Simulation summary

Formula, Symmetry, Case, Theory, Remark, Result
"CHCHCCHCHCHC/NiSi(010) (Ni/Si-terminated, axis convention b < a < c)", -, -, rev-vdW-DF2, the surface itself rearranges, net Bader charge on the adsorbate -3.19 e; work function change on adsorption (one adsorbate per 1.16 nm²) -0.80 eV; highest harmonic wavenumber of the adsorbate 3079 cm-1
gaseous cyclo[CH2CH2CHCHCHCHCHCH], -, 10 Pa in 100 Pa of N2, unimolecular rate theory on ωB97M-V//PBE0-D3(BJ), this method missed its lab check on main-group rates; faster routes may be missing, log10 of an upper bound on the total one-step unimolecular decomposition rate in s⁻¹ (100 °C) -17.1; log10 of an upper bound on the total one-step unimolecular decomposition rate in s⁻¹ (200 °C) -9.9; log10 of an upper bound on the total one-step unimolecular decomposition rate in s⁻¹ (300 °C) -5.3; log10 of an upper bound on the total one-step unimolecular decomposition rate in s⁻¹ (400 °C) -2.0; temperature at which an upper bound on the total one-step unimolecular decomposition rate reaches 0.01 s⁻¹ 400 °C
reaction ScCp3* → ScCp2* + (Cp)* on Al/Sc-terminated Al3Sc(111) precovered with 6.9 CH3 per nm², -, 2.03 nm² cell, harmonic transition-state theory on r²SCAN+rVV10//rev-vdW-DF2, "the same calculation in rev-vdW-DF2 missed its lab check on clean surfaces' barriers; the surface itself rearranges; the layer rearranges into a higher form than its reference, and a lower one may exist; any barrier to entering the layer is left out; only an estimate, as no saddle converged; may be too fast, as any rise to the separated fragments isn't counted", "log10 of the reaction probability per collision from the gas (300 °C, if the layer doesn't block it) -8.4"
supported Co cluster of 2 atoms on α-SiO2(101) (cristobalite) with 4.9 single SiOH/nm², -, unreacted with the surface, r²SCAN+rVV10, this method missed its lab check; may include a change of the surface itself, energy of the heaped or upright form less the flat-lying form -0.13 eV
gaseous MnEt(CO)4, -, name: tetracarbonyl(ethyl)manganese, r²SCAN-D4//ωB97X-D3(BJ), not checked against measurements; the double hybrid and the other functionals disagree, vertical ionization energy 8.30 eV; adiabatic ionization energy 8.08 eV
the first intermediate in the aqueous cleavage of the Si-O bond of Si(OH)2-O in the ring Si(OH)2O(SiH2O)4 (a cluster model of SiO2) by HF2⁻ with NH4⁺, -, "3 further explicit waters, etchant at 1 mol/L, its parts already together, associative path; at this point: adduct", ωB97M-V/SMD//B3LYP-D4, -, Si-O Wiberg bond order (bond to the leaving group) 0.51; intrinsic atomic orbital charge on the central Si 1.89 e; intrinsic atomic orbital charge on the leaving O -1.01 e; Si-F Wiberg bond order (new bond) 0.49
zinc blende AlN with Zn on 4.17% of the cation sites and O on 4.17% of the anion sites, -, "stress-free, one quasi-random Al46Zn2N46O2 cell", r2SCAN, not checked against measurements, lattice constant a 4.377 Å
gas-phase electron-impact dissociative ionization e + MoCl5(NiPr2) → MoCl5⁺ + NiPr2 + 2e, -, -, ωB97M-V//ωB97X-D3(BJ), not checked against measurements; spin-contaminated, thermochemical threshold energy at 0 K 10.55 eV
"Hf0.5Zr0.5O2 in the tetragonal P42/nmc structure with Sr replacing 3.12% of the cations, charge-balanced by vacancies on 1.56% of the O sites", -, "clamped to the polar phase's (001) plane at -1% biaxial strain, in its own lowest orientation, one quasi-random Zr16Hf15SrO63 cell", HSE06 on r²SCAN+rVV10 geometries, not checked against measurements, highest filled level relative to the polar Pca21 film's (aligned at the anions) -0.02 eV; lowest empty level relative to the polar Pca21 film's (aligned at the anions) 0.43 eV
4H-SiC, P63mc, "Be on Si's site next to P on C's site, 4H polytype, charge 0, spin 1/2, on the hexagonal site of Si and the quasi-cubic site of C, about C1 symmetry, nucleus: C with 4 Si at 1.88 to 1.90 Å, 5.97 Å from the atom with the most spin", DD-PBE0 on HSE06 geometries, -, isotropic ¹³C hyperfine coupling a 9.76 MHz; axial ¹³C hyperfine coupling b (A∥ = a + 2b) 4.52 MHz; net spin on the atom (in its Voronoi cell) 0.042 electrons
amorphous In-Ga-O with In:Ga = 1:1, -, "In atom (bonded to 6 O; 3.98 Å from the defect) at an O vacancy holding two H (charge +2; as one H on metal and a hydroxyl; the missing O was bonded to 3 Ga; nearest metals Ga at 1.9 Å, Ga at 2.0 Å, Ga at 2.4 Å, In at 3.3 Å and Ga at 3.3 Å)", r2SCAN, "such values missed their lab check, which had only other elements; a learned potential made the glass", quadrupole coupling C_Q of ¹¹⁵In 115 MHz; field-gradient asymmetry η 0.21
β-gallia, C2/m, "nearest-neighbor S_O–Zn_Ga pair, in its lowest form at each charge", HSE06, not checked against measurements, "lowest principal value of the elastic dipole (positive if it expands the crystal) (charge +1, Fermi level at the valence band top) 6.4 eV; middle principal value of the elastic dipole (positive if it expands the crystal) (charge +1, Fermi level at the valence band top) 17.8 eV; highest principal value of the elastic dipole (positive if it expands the crystal) (charge +1, Fermi level at the valence band top) 21.5 eV"
adsorbed cyclo[C(CH3)CH2CH2CHCH] on Si-terminated ZrSi2(021) (lattice setting c < a < b), -, -, rev-vdW-DF2, this method missed its lab check, formation energy (against CH4(g) and H2(g)) 4.55 eV
reaction Al(CH3)F* → AlF* + CH3* on Al-terminated D0₂₃-ZrAl3(110), -, -, harmonic transition-state theory on r²SCAN+rVV10//rev-vdW-DF2, the same calculation in rev-vdW-DF2 missed its lab check on barriers, "log10 of the forward rate constant in s⁻¹ (200 °C) 6.9; log10 of the forward rate constant in s⁻¹ (300 °C) 7.9; log10 of the forward rate constant in s⁻¹ (400 °C) 8.6; log10 of the backward rate constant in s⁻¹ (300 °C, per site at unit coverages) 12.5"
zirconium monocarbide, Fm-3m, "Ge_C center, rich limits set by the pure elements or spontaneous vacancies, ignoring other compounds", r2SCAN, not checked against measurements, "solution energy (Zr-rich, Ge from bulk Ge) 1.66 eV; solution energy (C-rich, Ge from bulk Ge) 2.81 eV"
second transition state in the aqueous oxidation of the Si-Si bond of Si(OH)3-SiH2CH3 (a cluster model of carbon-doped silicon) by H2O2, -, "3 further explicit waters, etchant at 1 mol/L, multistep oxidation; at this point: Si-O forms, Si-Si breaks, O-O breaks and H transfer", B3LYP-D4/C-PCM, -, Si-Si distance (bond to the leaving group) 2.451 Å; magnitude of the imaginary frequency 464 cm-1